Simulation summary

Ca2BiNbO6 (P4/mmm)
functional: DFT-PBE
remark: doubtful
density of states within about 0.2 eV of the Fermi energy: 0.142 states/eV per atom

Fe2Co2PtNi (P4mm), (001) in-plane biaxial strain of +3.6%
functional: DFT-PBE
magnetic moment per atom: 1.65 Bohr magnetons per atom

Ga5PAs2Sb2 (R3m)
functional: DFT-PBEsol
remark: doubtful
density of states within about 0.2 eV of the Fermi energy: 0.037 states/eV per atom

Ga2Al3Sb5 (Cm), -3% biaxial strain in the (001) plane
functional: DFT-PBE
atomic volume: 29.0 Å3/atom

Co4GeSi3 (P21), at 7.5 GPa
functional: DFT-PBEsol
density of states within about 0.4 eV of the Fermi energy: 0.363 states/eV per atom

In3GaTeSe3 (P3m1)
functional: PBE+D3(BJ)
atomic volume: 29.4 Å3/atom

HgZn3S3Se (P3m1)
functional: DFT-PBEsol
hole effective mass (harmonic mean over directions): 0.325 m_0

Sn2ZrTiO6 (P4mm)
functional: SevenNet-l3i5 (machine-learned potential)
ΔHf: -2.32 eV atom⁻¹

ordered TiSe0.25S1.75, ultrathin sheet
functional: HSEsol
valence band maximum below the vacuum level: 5.84 eV

ordered GaTe0.25Se0.75 (P3m1), -2.25% [1-100] uniaxial strain
functional: PBE+D3(BJ)
a: 3.799 angstrom
lattice constant c: 32.31 angstrom
density: 5.216 g/cm^3
avg. NN distance rNN: 2.482 angstrom
shortest bond length from Ga to its first coordination sphere: 2.442 angstrom
maximum distance from Ga to its first-shell neighbors: 2.617 angstrom

ZrSi2O6 (C222), (001) in-plane biaxial strain of +3%
functional: DFT-PBE
maximum distance from O to its first-shell neighbors: 1.639 angstrom
out-of-plane strain ε⊥ for the (001) orientation: -3.937 %

Ca2ZrTiO6 (P4/mmm)
functional: DFT-PBE
a: 4.035 angstrom
lattice constant c: 8.002 angstrom
density: 4.018 g/cm^3
avg. NN distance rNN: 2.126 angstrom

TiVSn2S8 (C2/m)
functional: DFT (r2SCAN)
density of states within about 0.4 eV of the Fermi energy: 0.317 states/eV per atom
DOS spin polarization near EF: 63.90 %
highest spin moment of any atom: 1.095 μB

Ce2CdHgO6 (R32), (11-20) in-plane biaxial strain of +3.6%
functional: DFT-PBEsol
remark: doubtful
electron effective mass m*: 3.03 m_0

bismuth triselenide (Pnma), at a pressure of 1.5 GPa
functional: DFT (LDA)
electron effective mass m*: 0.35 m_0
experimental value: Bi2Se3 (R-3m) at ambient pressure: electron mass = 0.155 m_e

digold trisulfide (Fdd2)
functional: DFT (r2SCAN)
atomic volume: 20.9 Å3/atom